DFT results

BeNaAgSiSe4 (I-4, no. 82) by DFT (PBEsol) (remark: doubtful: the cell and its end members may not have kept one structure) → mixing energy relative to BeAg2SiSe4 and BeNa2SiSe4 in the I-4 structure 28.18 meV per atom